Calculated properties

We ran PBE+D3 on In2GaSe3 in Cm, monoclinic and found that its mh* (harmonic average over directions) is 0.135 m₀.
When Ga10P8SbAs in Pm, monoclinic is calculated with GFN1-xTB (tight binding), the bulk elastic modulus is 66 GPa.
We ran DFT (LDA) on a Ga substitutional on Mg (site 5 of 5) in CaMg5Te6 in Cm, monoclinic (x_Ga = 10%) (remark: doubtful) and found that its total spin moment per cell is 0.317 μB and its maximum local spin moment is 0.073 μB.
We ran DFT-PBEsol on a (11-20) slab of lithium calcium aluminum fluoride (LiCaAlF6) in P312, trigonal (10.0 Å slab) and found that its electron affinity χ is 2.2 eV.
When Pb substituting for Bi in a sheet of BiSbSTe2 (1 in 4) is calculated with DFT-HSE06 (remark: doubtful), the workfunction is 5.4 eV.
When a neutral Si antisite on the Pd site in orthorhombic palladium monosilicide (32-site supercell, μ_Si at the Si-rich limit) is calculated with DFT-r2SCAN, the E_form is 2.0 eV.
When a freestanding sheet of In2AlGaSe2Te2 in Pm, monoclinic (2-layer stack) is calculated with PBE+D3(BJ) (remark: doubtful), the E_vac − E_VBM is 5.7 eV.
When a (10-10) slab of tantalum nitride (TaN) in P-62m, hexagonal (16.3 Å slab) is calculated with DFT (LDA), the density of states within about 0.2 eV of the Fermi energy is 0.232 states/eV per atom.
We ran r2SCAN+rVV10 on a film, in (11-20) orientation, of magnesium selenide (MgSe) (about 8 Å thick, with tellurium in place of the outermost selenium) and found that its electron affinity χ is 3.1 eV.
We ran DFT-PBE on a Sb substitutional on Si in GeSiN2O in Cm, monoclinic (1-in-6 replacement) and found that its total spin moment per cell is 1 μB and its maximum local spin moment is 0.192 μB.
When the (010) surface of PbGeO4 in Cmmm (10.3 Å film) is calculated with SevenNet-0 (machine-learned potential), the E_surf is 0.7 J m-2.
When a (010) slab of In2Al2N3As in Cm, monoclinic (8.8 Å slab) is calculated with DFT (LDA), the E_vac − E_VBM is 5.2 eV.
We ran DFT (LDA) on the (10-10) surface of Nb2CN in R-3m (4.5 Å film) and found that its E_surf is 3.3 J m-2.
When SiGeO4 in P63mc, hexagonal is calculated with DFT-PBEsol, the atomic volume is 19 Å³/atom.
When Hg4TeSe3 in P-43m, cubic is calculated with DFT (LDA), the ΔHf is -0.2 eV atom⁻¹.
We ran DFT-PBEsol on the (100) surface of In2O3 in Pbcn (16.0 Å film) and found that its average nearest-neighbor distance ⟨dNN⟩ is 2.122 Å, its distance between the top and bottom atomic planes of the slab is 14.30 Å and its shortest interatomic contact is 2.067 Å.
We ran HSE06@PBE on a (10-10) slab of InGaO3 II (11.5 Å slab) and found that its E_vac − E_VBM is 7.2 eV.
We ran DFT-PBE on a neutral missing Al atom in Mo6PtAl in Pm-3, cubic (32-atom cell, μi = μi(pure element)) and found that its E_form is 3.8 eV.
We ran EAM (force field) on a (10-10) slab of L11 CoPt in R-3m, rhombohedral (4.6 Å slab) and found that its E_surf is 2.6 J m-2.
We ran DFT-PBEsol on a Zr substitutional on Nb (6-fold site) in Nb4InC3 in P63/mmc, hexagonal (x_Zr = 4.17%) and found that its lattice parameter along the a axis is 3.140 Å, its cell parameter along the c axis is 24.77 Å, its ⟨dNN⟩ (dopant site, 6-fold coordination) is 2.272 Å and its volumetric strain based on volume per atom is 0.460 %.
When a freestanding sheet of arsenic selenide (As2Se3) in C2/m, monoclinic (2-layer stack) is calculated with PET-OMat-S+D3(BJ) (machine-learned potential), the cleaving energy is 0.5 J m-2.
When a Ti substitutional on Pt (next to 6 Se) in PtSSe in P3m1, trigonal (1-in-8 replacement) is calculated with vdW-DF-cx (remark: doubtful: it includes the strain energy of another functional's geometry), the substitution energy E_sub is -2.0 eV.
When Mg2Zn2SiGeS8 in C2/m, monoclinic is calculated with mBJ, the effective mass of electrons is 0.46 m₀.
When SnGeSe2 in P21/m, monoclinic is calculated with rev-vdW-DF2, the lattice parameter along the a axis is 4.423 Å, the lattice parameter b is 4.050 Å, the cell parameter along the c axis is 11.43 Å, the volumetric mass density is 5.667 g/cm³, the average nearest-neighbor distance ⟨dNN⟩ is 2.652 Å and the β (conventional cell) is 90.73 deg.